tetragonal Cu2ZnI4 (P-42m, tetragonal), substitutional gallium impurity at the zinc site, sublattice concentration 1/4; DFT (r2SCAN); net spin moment of the cell: 1 μB; largest spin moment on one atom: 0.246 μB
hexagonal Ca3Mg3In2 (P-62m, hexagonal); DFT (r2SCAN); volume: 29.5 Å³/atom
TaV3Mo2Os2 (Pn-3m); DFT (r2SCAN); formation energy: -0.35 eV/atom
BaZn, (110)-oriented film, ca. 11 Å thick, outermost barium exchanged for calcium; DFT (PBEsol); mean distance to the nearest neighbour: 3.156 Å; height between the outermost atoms: 7.959 Å; distance from a replaced site to the nearest atom of the rest of the film: 3.068 Å
A15 niobium-three-tin, substitutional molybdenum impurity at the niobium site, sublattice concentration 1/24; PET-OMAD-S (machine-learned potential); substitution energy: 0.21 eV
rhombohedral sodium hexachlorozirconate(IV) (Na2ZrCl6) (R-3, rhombohedral), free-standing 2D crystal, 1 ML; evGW0@r2SCAN; theoretical band gap: 8.30 eV
tetragonal silver tetrathioarsenate (Ag3AsS4) (I-42m, tetragonal), (100) surface, 8.4 Å thick film; DFT (PBEsol); surface energy: 0.37 J/m2
KNa7O4 (P3m1); optB86b-vdW (remark: doubtful); hole mass (harmonic mean over directions): 1.185 m_e